Calculated properties

Task: estimate the r2SCAN+SOC result for TiAu4Al3 (space group No. 123).
Answer: formation energy from the elements -0.41 eV atom⁻¹

Q: What does PET-OMAD-S (machine-learned potential) give for ordered Cs0.25K0.25Rb0.5LiTe (space group No. 107)?
A: The polycrystalline shear wave velocity is 1.637 km/s and the Debye temperature Θ_D from the average sound velocity is 171.4 K.

Q: What does AM05 give for NaLiCdO2 (space group No. 156) (under biaxial strain of +1.5% in the (11-20) plane)?
A: The elastic strain energy is 2.069 meV per atom and the ⟨σ_∥⟩ (tension positive) is 1.712 GPa.

Q: What does DFT-PBEsol give for MgZr2Al (space group No. 123)?
A: The Debye temperature Θ_D from the average sound velocity is 365.2 K.

Q: What does DFT-HSE06 give for Rb2MnCl5Br (space group I4mm)?
A: The atomic volume is 29.3 A^3/atom.

Q: What does WC give for Sr2HgO2Br2 (space group No. 12)?
A: The Debye temperature Θ_D from the average sound velocity is 204.3 K.

Task: estimate the rVV10 result for PtGeSe2Te2 (space group No. 2) (remark: doubtful: the cell and its end members may not have kept one structure).
Answer: mixing energy relative to PtSeTe and GeSeTe in the P21/m structure 18.34 meV per atom

Task: estimate the r2SCAN50 result for AuCrS2 (space group No. 166) (under biaxial strain of -2% in the (10-10) plane).
Answer: magnetization M 0.00 Bohr magnetons per atom

Q: What does DFT-HSE06 give for EuAgSF (space group No. 129) (remark: without LO-TO splitting)?
A: The highest Γ-point phonon frequency is 308 cm^-1.

Task: estimate the DFT-PBEsol result for Au2In3Sb (space group No. 160).
Answer: (ρλ)_ab 14.24 10⁻¹⁶ Ω m², c-axis resistivity scaling figure of merit (ρ_0λ) 14.07 10⁻¹⁶ Ω m², isotropic Poisson ratio (VRH) 0.397, longitudinal sound speed in the polycrystalline material 3.143 km/s, polycrystalline shear wave velocity 1.298 km/s and Debye temperature Θ_D from the average sound velocity 151.8 K

Q: What does DFT-r2SCAN give for Ru2PtAl3 (space group P4/mmm)?
A: The c-axis resistivity scaling figure of merit (ρ_0λ) is 22.82 10⁻¹⁶ Ω m².

Q: What does DFT-r2SCAN give for BaSb2B2O7 (space group No. 155)?
A: The bulk modulus B_0 is 83 GPa.

Q: What does DFT-r2SCAN give for ordered In0.4Al0.6N (space group No. 166) (-1% [11-20] uniaxial strain)?
A: The atomic volume is 9.9 A^3/atom.

Q: What does DFT-PBEsol give for NaAgGe2H6 (space group No. 6)?
A: The wavenumber of the lowest-lying optical phonon at the Brillouin zone centre (negative if imaginary) is 31.99 cm^-1, the ⟨ε_∞⟩ is 5.241 and the orientationally averaged refractive index in the long-wavelength limit is 2.289.

Q: What does rVV10 give for HfTa2Pt2S10 (space group No. 12) (under biaxial strain of -1.5% in the (100) plane) (remark: without LO-TO splitting)?
A: The highest Γ-point phonon frequency is 359 cm^-1.

Task: estimate the optB88-vdW result for Ca2FeO3 (space group No. 164).
Answer: magnetization M 0.67 Bohr magnetons per atom